1. Mo3Si (Pm-3n), N trapped at a vacancy of Si: r2SCAN meta-GGA (remark: not checked against measurements) log10 of the vacancy concentration per host atom required to trap 50% of the N at 100 °C -29.3, log10 of the vacancy concentration per host atom required to trap 50% of the N at 400 °C -16.4, log10 of the vacancy concentration per host atom required to trap 50% of the N at 800 °C -10.5